[r2SCAN] YbZr₄S₈ [#166]: shortest Zr–S distance = 2.56 Å, shortest Yb–S distance = 2.71 Å
[r2SCAN] parsonsite (Pb₂UO₂(PO₄)₂): energy spacing of the two uppermost valence bands = 0.11 eV
[r2SCAN+rVV10 shifted to the HSE06 gap] K₃AgZr₂Se₆ [#12]: n(0) = 2.63, electronic dielectric constant = 6.90, refractive index at 589 nm = 3.41, double refraction at long wavelengths = 0.318, birefringence at a wavelength of 589 nm = 1.084, direct optical absorption onset E_onset at 1 μm⁻¹ = 2.12 eV
[r2SCAN] La₂Pt₄SnSb₃ [#115]: volume-normalized absorption cross section of a small nanosphere in water (400–700 nm) = 17 μm²/μm³, volume-normalized absorption cross section of a small nanosphere in water (700–1350 nm) = 7.3 μm²/μm³
[r2SCAN] Mg₂RhCu₂ [#166]: mean atoms-in-molecules (AIM) charge on Mg = 1.56 e, mean atoms-in-molecules (AIM) charge on Rh = -1.81 e, mean atoms-in-molecules (AIM) charge on Cu = -0.66 e
[r2SCAN+rVV10] C₁₈H₁₅N₅O [#2]: number of electrons in occupied 2p states per N atom = 3.6, normalized first moment of the occupied N 2p projected density of states about the VBM = -4.25 eV
[r2SCAN+rVV10] Na₄EuGe₂Te₆ [#5]: computed band gap = 0.25 eV
[r2SCAN+rVV10] Na₂NpI₈ [#12]: magnitude of ms(Np) with SOC = 2.92 Bohr magnetons, total spin magnetic moment with spin-orbit coupling = 2.33 μB per formula unit
[r2SCAN] Sr5Ge2P [I4/mcm]: average Bader volume per Sr atom = 22.8 Å3, average Bader volume per Ge atom = 40.4 Å3, average Bader volume per P atom = 48.2 Å3
[r2SCAN] ScTi₄Fe₅ [#123]: shear modulus μ = 104 GPa, Young's modulus E = 263 GPa, Poisson's ratio (μ) = 0.27, mass per unit volume = 6.55 g/cm^3, B = 188 GPa, universal anisotropy = 0.42
[r2SCAN] Gd₄IrIn [#216]: average Bader volume per Gd atom = 23.7 Å3, average Bader volume per Ir atom = 33.9 Å3, average Bader volume per In atom = 34.6 Å3
[r2SCAN+U+rVV10] Mn₃Sn₅Br₁₆ [#8]: absolute difference between majority- and minority-spin VBM energies = 0.00 eV, opposite-spin conduction band edge above the CBM = 0.04 eV
[r2SCAN] Li4SrSb2 [R-3m]: electron band mass = 0.40 m_e
[r2SCAN] Cu₆Zn₅Al [#65]: density of states at the Fermi energy = 0.22 per eV per atom
[r2SCAN+rVV10] Rb3Pu2HfS6 [C2/m]: average Bader volume per Rb atom = 27.0 Å3, average Bader volume per Pu atom = 21.4 Å3, average Bader volume per Hf atom = 13.0 Å3, average Bader volume per S atom = 30.6 Å3
[r2SCAN+U] SrMg₁₄NiO₁₆ [#123]: number of electrons in occupied 3d states per Ni atom = 8.2, normalized first moment of the occupied Ni 3d projected density of states about the VBM = -3.33 eV, number of electrons in occupied 2p states per O atom = 5.5, normalized first moment of the occupied O 2p projected density of states about the VBM = -3.03 eV
[r2SCAN] Y₆SeS₅ [#12]: volume-normalized absorption cross section of a small nanosphere in water (400–700 nm) = 61 μm²/μm³, volume-normalized absorption cross section of a small nanosphere in water (700–1350 nm) = 3.4 μm²/μm³
[r2SCAN] La2Pd4AuAs3 [P-4m2]: CIELAB lightness L* = 72, color coordinate a* = -1, CIELAB b* = 0.00, chroma in the CIE L*a*b* colour space = 1
[r2SCAN] V₆FePt [#38]: magnetic moment per atom = 0.18 μ_B/atom
[r2SCAN] Ta₂O₅ [#12]: mean atoms-in-molecules (AIM) charge on Ta = 2.98 e, mean atoms-in-molecules (AIM) charge on O = -1.19 e
[r2SCAN] CaAuSn [#62]: ε′(633 nm) = 4.8, imaginary part of the dielectric function at 633 nm = 17
[r2SCAN shifted to the HSE06 gap] LiYSe₂ [#166]: computed E_onset − Eg = 1.26 eV, direct optical absorption onset E_onset at 10 μm⁻¹ = 3.67 eV, direct optical absorption coefficient α at λ = 589 nm = 0.00 per μm, limiting efficiency of a 0.5-micrometre-thick solar cell based on the direct absorption spectrum = 0.4 %
[r2SCAN+U shifted to the HSE06 gap] CsV₃O(PO₄)(P₂O₇)₂ [#8]: n(0) = 1.83, electronic dielectric constant = 3.33, refractive index at 589 nm = 1.93, double refraction at long wavelengths = 0.069, birefringence at a wavelength of 589 nm = 0.077, direct optical absorption onset E_onset at 1 μm⁻¹ = 2.59 eV
[r2SCAN] Y5Sc4Ga4 [I4/m]: μ0M = 0.007 T, spin polarization P at the Fermi energy = -38 %